Computed values

Formula; Space group; System; Method; Remark; Result; observed
α-CoV2O6; -; gap: HSE06, wavelength: 285, period: 115, width: 34, height: 172; Meep, on r2SCAN+U with the gap of HSE06; -; "WGP extinction ratio at λ = 285 nm 28.4 dB; transmittance of the wire-grid polarizer at 285 nm 39 %"; -
rhombohedral Sr3Ga2O6; R-3, No. 148; -; HSEsol; -; magnetic moment 0.00 μ_B/atom; -
two-layer pseudowollastonite (CaSiO3); C2/c, No. 15; -; r2SCANh; -; "calculated minimum vertical gap between the valence and conduction bands 6.38 eV; calculated density 2.94 g/cc; energy relative to competing phases 17 meV/atom"; density = 2.899 g/cm³ (pseudowollastonite, 298 K, X-ray)
cubic YZrPt6; Fm-3m, No. 225; -; r2SCAN; -; bulk modulus 214 GPa; -
orthorhombic Sc6Ni2Pd; Immm, No. 71; (011) surface plane, nonmagnetic calculation; r2SCAN; -; specific surface energy 1.32 J/m^2; -
C54 TiGe2; -; -; linear response in PBEsol; -; total EPC strength 0.27; -
orthorhombic PrPS; Pnma, No. 62; -; r2SCAN+rVV10; 4f moments left out; magnetic moment 0.00 μ_B/atom; -
orthorhombic Ti3GeO8; Cmmm, No. 65; -; HSE06, on the structure from r2SCAN+rVV10; -; electronic contribution to the relative permittivity at the HSE06 level 5.50; -
monoclinic AgMgGaTe3; Cm, No. 8; -; HSE06; -; magnetic moment 0.00 μ_B/atom; -
Sr2CuF6; Cmce; -; r2SCAN+U; -; "modulus of elasticity in shear 31 GPa; E-modulus 82 GPa"; -
tetragonal AgIn3As2Te2; P-4m2, No. 115; start: HSE06; G₀W₀@HSE06; -; "minimum direct energy gap Eg from HSE06-based G₀W₀ 0.65 eV; Eg^dir − Eg (HSE06+G0W0) 0.00 eV"; -
CuAu-type InGaAs2; -; -; HSE06; -; "lattice thermal conductivity along the a axis at 300 K from the Boltzmann transport equation with HSE06 23.39 W/(m K); κph,b (300 K, HSE06 BTE) 23.39 W/(m K); c-axis lattice thermal conductivity at 300 K from the Boltzmann transport equation with HSE06 19.96 W/(m K); Λ50 at 300 K (phonon BTE, HSE06) 239.7 nm; average lattice thermal conductivity without isotope scattering at 300 K from the Boltzmann transport equation using HSE06 22.36 W/(m K); 4ph share of the total scattering rate of heat-carrying phonons at 300 K (HSE06 phonon BTE) 10.8 %"; In0.5Ga0.5As (alloy, F-43m): thermal conductivity = 0.05 W/(cm K), or 5 W/(m K) (polycrystal, lattice part, minimum of the alloy series)
triclinic Cs2Bi2O5; P1, No. 1; (011) surface plane; r2SCAN; may be polar; specific surface energy 0.26 J/m^2; -
CaGa2Si2O8; P-1; gap: HSE06, wavelength: 589, thickness: 500; r2SCAN+rVV10 with independent particles and HSE06's gap, at long wavelengths; -; "long-wavelength refractive index (IPA) 1.62; static birefringence Δn (IPA) 0.026"; -
cubic perovskite ScRh3B; -; -; anisotropic Eliashberg theory in r2SCAN; -; superconducting transition temperature from anisotropic Eliashberg theory in r2SCAN, including any correction for spin-orbit coupling 0.0 K; -
tetragonal Bi2NiO6; P4_2/mnm, No. 136; -; r2SCAN; -; "calculated density 8.40 g/cc; energy relative to competing phases 57 meV/atom; cohesion energy 3.86 eV atom⁻¹"; -
tetragonal Ag2HgSnTe4; I-4, No. 82; temperature: 300; Boltzmann equation in the hybrid HSE06; -; "average lattice thermal conductivity at 300 K from the Boltzmann transport equation (HSE06) 1.07 W/(m K); lattice thermal conductivity along the least conductive direction at 300 K (BTE, HSE06) 1.06 W/(m K); anisotropy factor κ_lat(max)/κ_lat(min) at T = 300 K from the BTE with the HSE06 hybrid functional 1.05; mean ratio of phonon linewidth to phonon frequency at 300 K from the Boltzmann equation with HSE06 force constants 6.12 %; off-diagonal share of the lattice thermal conductivity at 300 K in an HSE06 BTE calculation 7.17 %"; -
orthorhombic BaZn2O3; Cmc2_1, No. 36; temperature: 300; Boltzmann equation in the hybrid HSE06; -; "average lattice thermal conductivity at 300 K from the Boltzmann transport equation (HSE06) 3.40 W/(m K); lattice thermal conductivity along the least conductive direction at 300 K (BTE, HSE06) 2.77 W/(m K); anisotropy factor κ_lat(max)/κ_lat(min) at T = 300 K from the BTE with the HSE06 hybrid functional 1.42; mean ratio of phonon linewidth to phonon frequency at 300 K from the Boltzmann equation with HSE06 force constants 2.55 %; off-diagonal share of the lattice thermal conductivity at 300 K in an HSE06 BTE calculation 6.64 %"; -
CuAu-ordered InAlAs2; P-4m2, No. 115; -; HSE06+D3; -; "calculated minimum vertical gap between the valence and conduction bands 1.74 eV; calculated Eg (with SOC) 1.62 eV; calculated density 4.94 g/cc; energy relative to competing phases 13 meV/atom"; -
monoclinic HfSnO4; P2/c, No. 13; -; r2SCAN+rVV10; -; "modulus of elasticity in shear 87 GPa; E-modulus 228 GPa"; -
orthorhombic Hf3CBi; Cmcm, No. 63; -; r2SCAN+rVV10; -; "calculated density 13.53 g/cc; energy relative to competing phases -4 meV/atom; cohesion energy 6.68 eV atom⁻¹; D(EF) 0.42 per eV per atom"; -
monoclinic Sb3AsTe6; P2_1/m, No. 11; -; r2SCAN+D4; -; V/N 34.0 A^3/atom; -
monoclinic Zn3In2Te6; C2, No. 5; -; a fit to the RPA's screening (on r2SCAN's bands); -; inverse screening length μ 1.14 Å⁻¹; -
corundum-type In2O3; R-3c, No. 167; -; r2SCAN; -; "calculated density 7.23 g/cc; energy relative to competing phases 21 meV/atom; cohesion energy 4.49 eV atom⁻¹"; "density = 7.31 g/cm³ (corundum type, calculated from cell); In2O3 (Ia-3): cohesive energy = 4.46 eV per atom (heats of formation)"
Cu2HgGeTe2Se2; C2; temperature: 300, mass of: Hg, mass: 112.4; Boltzmann equation in the hybrid HSE06, with Hg's mass set to 112.4; -; "HSE06-BTE average phonon linewidth normalized by frequency at 300 K with mass substitution on one element 3.45 %; κC/(κP + κC) at T = 300 K (phonon BTE, HSE06, mass substitution on one element) 3.94 %; four-phonon scattering fraction for heat-carrying phonons at 300 K (BTE, HSE06, one element's mass changed) 19.4 %; Λ50% of κL accumulation (300 K, BTE, HSE06, one element's mass changed) 93.8 nm"; -
orthorhombic Sc2Si; Pnma, No. 62; (101) surface plane; r2SCAN+rVV10; -; WF 3.57 eV; -
orthorhombic Cu3SI2; Imm2, No. 44; -; Ziman's formula (on r2SCAN's electron-phonon coupling, with PBEsol's spin-orbit correction); -; d ln ρe-ph/dT at T = 300 K (r2SCAN, SOC-corrected where applicable) 0.349 % per K; -
iridarsenite (IrAs2); -; temperature: 300; HSE06; -; c-axis lattice thermal conductivity at 300 K from the Boltzmann transport equation with HSE06 39.74 W/(m K); -
orthorhombic NdInO3; Pnma, No. 62; -; a thermal average over PBEsol's bands (fitted to HSE06's); -; electron conductivity effective mass (HSE06) 0.397 mₑ; -
monoclinic VB3; C2/m, No. 12; -; r2SCAN; -; "calculated density 4.49 g/cc; energy relative to competing phases 35 meV/atom; cohesion energy 6.36 eV atom⁻¹; D(EF) 0.18 per eV per atom"; -
orthorhombic Zr2Ga3; Fdd2, No. 43; -; r2SCAN; -; "calculated density 7.25 g/cc; energy relative to competing phases -3 meV/atom; cohesion energy 4.66 eV atom⁻¹; D(EF) 0.46 per eV per atom"; -
cubic Cu3GeH; Pm-3m, No. 221; -; r2SCAN+rVV10; -; "current spin polarization P (majority minus minority) 0.00 %; square root of the Fermi-surface average of v_F² 10.37 10⁵ m/s; minimum plasma frequency over all directions 7.70 eV; electron mean free path–resistivity product λρ_0 8.8 10⁻¹⁶ Ω m²; ρλ figure of merit along the optimum axis 8.8 10⁻¹⁶ Ω m²; product of bulk resistivity and mean free path along the least favourable axis 8.8 10⁻¹⁶ Ω m²"; -